Computed values

ottemannite Sn2S3, biaxially strained by -1.5% in the (001) plane, cell otherwise fixed
functional: r2SCAN+rVV10
mean NN distance: 2.554 angstrom
smallest first-neighbour distance of tin: 2.507 angstrom
largest Sn–ligand distance in the first coordination shell: 3.362 angstrom

Ta4Cr3 in I4/mmm, at the lattice parameters of Ta4Mo3
functional: DFT (PBEsol)
mean NN distance: 2.738 angstrom
average distance from the Cr site to its 8 nearest neighbors: 2.750 angstrom

SrMgO2 in P4/nmm, at the lattice parameters of BaMgO2
functional: r2SCAN meta-GGA
mean NN distance: 2.175 angstrom
average distance from the Sr site to its 14 nearest neighbors: 3.110 angstrom

SrZnSi in P6_3/mmc, at the lattice parameters of BaZnSi
functional: r2SCAN meta-GGA
mean NN distance: 2.847 angstrom
average distance from the Sr site to its 12 nearest neighbors: 3.516 angstrom

Pb3Zn2S3Te2 in R3m, at the lattice parameters of Pb3Cd2S3Te2
functional: HSE06 hybrid DFT
mean NN distance: 2.789 angstrom
average distance from the Zn site to its 6 nearest neighbors: 2.890 angstrom

Lu2Si2O7 in Fd-3m
functional: r2SCAN meta-GGA
mean NN distance: 1.879 angstrom
unit-cell parameter a: 9.511 angstrom
average distance from the Si site to its 6 nearest neighbors: 1.812 angstrom

ZrCuZn2 in F-43m, on the lattice of ZrAuZn2
functional: r2SCAN meta-GGA
mean NN distance: 2.801 angstrom
average distance from the Cu site to its 8 nearest neighbors: 2.801 angstrom

Sr2PtCu3 in R-3m, at the lattice parameters of Sr2PtPd3
functional: r2SCAN meta-GGA
mean NN distance: 2.920 angstrom
average distance from the Cu site to its 6 nearest neighbors: 2.774 angstrom

Sc2Co in I4/mcm, at the lattice parameters of Nb2Co
functional: r2SCAN meta-GGA
mean NN distance: 2.553 angstrom
average distance from the Sc site to its 15 nearest neighbors: 2.979 angstrom

YScAl2N4 in C2/m, +2.4% biaxial strain in the (010) plane, other dimensions held
functional: r2SCAN meta-GGA
mean NN distance: 2.111 angstrom
smallest first-neighbour distance of nitrogen: 2.048 angstrom
largest N–ligand distance in the first coordination shell: 2.615 angstrom

LiZnPO4 in I-4, +1% uniaxial strain along [100], other dimensions held
functional: r2SCAN meta-GGA
mean NN distance: 1.668 angstrom
smallest first-neighbour distance of lithium: 1.997 angstrom
largest Li–ligand distance in the first coordination shell: 2.001 angstrom

Al2PSb in R3m, +2.25% uniaxial deformation along [0001], cell otherwise fixed
functional: HSE06 hybrid DFT
mean NN distance: 2.489 angstrom
smallest first-neighbour distance of aluminum: 2.403 angstrom
largest Al–ligand distance in the first coordination shell: 2.700 angstrom

ZnIn2SiN4 in I-42m, at the lattice parameters of ZnIn2GeN4
functional: HSE06 hybrid DFT
mean NN distance: 1.925 angstrom
average distance from the Si site to its 4 nearest neighbors: 1.784 angstrom

Al3B2As5 in Imm2, at the lattice parameters of Ga3B2As5
functional: r2SCAN meta-GGA
mean NN distance: 2.206 angstrom
average distance from the Al site to its 4 nearest neighbors: 2.422 angstrom

TaAu2 in I4/mmm, at the lattice parameters of HfAu2
functional: r2SCAN meta-GGA
mean NN distance: 2.892 angstrom
average distance from the Ta site to its 10 nearest neighbors: 2.905 angstrom

LaLuNb2O8 in I-4, at the lattice parameters of LaScNb2O8
functional: HSE06 hybrid DFT
mean NN distance: 1.939 angstrom
average distance from the Lu site to its 8 nearest neighbors: 2.326 angstrom

Hf4ZrS9Te in P3m1, +3% uniaxial strain along [11-20], other dimensions held
functional: r2SCAN+D3(BJ)
mean NN distance: 2.564 angstrom
smallest first-neighbour distance of tellurium: 2.856 angstrom
largest Te–ligand distance in the first coordination shell: 2.883 angstrom

tungstenite (WS2) in P6_3/mmc, +4.5% shear deformation between [0001] and [1-100]
functional: HSE06+D3
mean NN distance: 2.390 angstrom
smallest first-neighbour distance of sulfur: 2.390 angstrom
largest S–ligand distance in the first coordination shell: 2.392 angstrom

Au2Al2SeS3 in Cm, on the lattice of Au2Ga2SeS3
functional: HSE06 hybrid DFT
mean NN distance: 2.318 angstrom
average distance from the Al site to its 4 nearest neighbors: 2.376 angstrom

K4STe in R-3m, at the lattice parameters of Rb4STe
functional: r2SCAN meta-GGA
mean NN distance: 3.438 angstrom
average distance from the K site to its 10 nearest neighbors: 3.870 angstrom

In5Ga2As7 in R3m, at the lattice parameters of In5Ga2P7
functional: r2SCAN meta-GGA
mean NN distance: 2.482 angstrom
average distance from the As site to its 4 nearest neighbors: 2.506 angstrom

AgLi4NBr2 in R-3m, at the lattice parameters of NaLi4NBr2
functional: r2SCAN meta-GGA
mean NN distance: 2.288 angstrom
average distance from the Ag site to its 6 nearest neighbors: 2.884 angstrom

Pt, +3% uniaxial deformation along [001], cell otherwise fixed
functional: r2SCAN meta-GGA
mean NN distance: 2.786 angstrom
smallest first-neighbour distance of platinum: 2.786 angstrom
largest Pt–ligand distance in the first coordination shell: 2.828 angstrom

CaGaH5 in P21
functional: r2SCAN meta-GGA
remark: doubtful
mean NN distance: 1.802 angstrom
smallest first-neighbour distance of hydrogen: 1.556 angstrom

In2Ga4PSb5 in P3m1, at the lattice parameters of In2Ga4PAs5
functional: r2SCAN meta-GGA
mean NN distance: 2.459 angstrom
average distance from the Sb site to its 4 nearest neighbors: 2.526 angstrom

full-Heusler TiRu2Ge, +1.8% shear deformation between [110] and [001]
functional: r2SCAN meta-GGA
mean NN distance: 2.592 angstrom
smallest first-neighbour distance of titanium: 2.594 angstrom
largest Ti–ligand distance in the first coordination shell: 2.636 angstrom

AuNiO2 in P6_3/mmc, at the lattice parameters of AuRhO2
functional: r2SCAN meta-GGA
mean NN distance: 2.050 angstrom
average distance from the Ni site to its 6 nearest neighbors: 2.044 angstrom

GeSe2O6 in P2_1/c, biaxially strained by +1% in the (100) plane, cell otherwise fixed
functional: r2SCAN meta-GGA
mean NN distance: 1.735 angstrom
smallest first-neighbour distance of oxygen: 1.711 angstrom
largest O–ligand distance in the first coordination shell: 1.898 angstrom

B2 PdAl in Pm-3m, +2.25% shear deformation between [110] and [001]
functional: r2SCAN meta-GGA
mean NN distance: 2.615 angstrom
smallest first-neighbour distance of palladium: 2.615 angstrom
largest Pd–ligand distance in the first coordination shell: 2.671 angstrom

NaSbSe2 in R-3m, at the lattice parameters of NaGdSe2
functional: DFT (PBEsol)
mean NN distance: 2.910 angstrom
average distance from the Sb site to its 6 nearest neighbors: 2.878 angstrom

AuAlSe2 in P4_2/m, at the lattice parameters of AgAlSe2
functional: r2SCAN meta-GGA
mean NN distance: 2.425 angstrom

KBaAs in F-43m, at the lattice parameters of KBaP
functional: r2SCAN meta-GGA
mean NN distance: 3.307 angstrom
average distance from the As site to its 8 nearest neighbors: 3.307 angstrom